Compound	Space group	System	Method	Remark	Result
orthorhombic Ir5NiGe3Si3	Imm2, No. 44	same cell size and shape as Co5NiGe3Si3	WC	-	electronic density of states near the Fermi level (within about 0.4 eV) 0.519 states/eV per atom
orthorhombic NbW3Se8	Imm2, No. 44	under biaxial strain of +2% in the (010) plane	DFT-LDA	doubtful	electronic density of states near the Fermi level (within about 0.4 eV) 0.257 states/eV per atom
thiospinel NiCo2S4	-	-	RPBE	-	electronic density of states near the Fermi level (within about 0.4 eV) 0.633 states/eV per atom
LaBi2	Cmce	+2% biaxial strain in the (010) plane, other dimensions held	GGA-PBEsol	doubtful	electronic density of states near the Fermi level (within about 0.4 eV) 0.459 states/eV per atom
monoclinic SnSi7C5Ge3	Pm, No. 6	+1.5% biaxial strain in (010), no Poisson relaxation	GFN1-xTB (tight binding)	-	electronic density of states near the Fermi level (within about 0.4 eV) 0.232 states/eV per atom
orthorhombic ordered TaW0.5Mo0.5S4	Pmm2, No. 25	under biaxial strain of -1% in the (010) plane	DFT-LDA	-	electronic density of states near the Fermi level (within about 0.4 eV) 0.395 states/eV per atom
monoclinic WPt6Al6	Cm, No. 8	-	AM05	-	electronic density of states near the Fermi level (within about 0.4 eV) 0.402 states/eV per atom
Ga3B3N5Sb	P3m1	-	r2SCAN+rVV10	-	electronic density of states near the Fermi level (within about 0.4 eV) 0.082 states/eV per atom
trigonal Ge2C	P3m1, No. 156	pressure: 4 GPa	GFN1-xTB (tight binding)	-	electronic density of states near the Fermi level (within about 0.4 eV) 0.133 states/eV per atom
Mn2AuZn	P4/mmm	-2.25% uniaxial strain along [001], other dimensions held	GGA-PBE	-	electronic density of states near the Fermi level (within about 0.4 eV) 0.681 states/eV per atom; largest single-site spin moment (m_max) 3.549 μB; strain energy per atom 3.530 meV/atom; uniaxial stress (+ tensile, − compressive) -3.135 GPa
orthorhombic FePt3Pd2	Pmmm, No. 47	-	WC	doubtful: the average over energy may be far from the value at the Fermi level itself, and can even change the other way	electronic density of states near the Fermi level (within about 0.4 eV) 1.170 states/eV per atom; spin polarisation near the Fermi level -12.17 %
tetragonal BaMnZn2	P4/mmm, No. 123	ISPIN = 1	GGA-PBE	-	electronic density of states near the Fermi level (within about 0.4 eV) 1.549 states/eV per atom; total energy relative to the ferromagnetically initialized calculation 1109 meV per Mn atom
orthorhombic MoReS2Te2	Imm2, No. 44	under biaxial strain of +2% in the (010) plane	r²SCAN	-	electronic density of states near the Fermi level (within about 0.4 eV) 0.401 states/eV per atom; strain energy per atom 6.907 meV/atom; mean in-plane stress (negative in compression) 2.308 GPa
monoclinic RuCoNi2Ge4	Pm, No. 6	under biaxial strain of +1.5% in the (001) plane	GGA-PBE	-	electronic density of states near the Fermi level (within about 0.4 eV) 0.448 states/eV per atom
monoclinic WMo2N3	Cm, No. 8	-	optB88-vdW	-	electronic density of states near the Fermi level (within about 0.4 eV) 0.467 states/eV per atom
Ti3Mo3C4Si2	P3m1	+1.6% biaxial strain in the (0001) plane, other dimensions held	PW91	-	electronic density of states near the Fermi level (within about 0.4 eV) 0.513 states/eV per atom